chromium mononitride (CrN) (P63/mmc)
functional: HSE06
computed smallest direct gap: 1.40 eV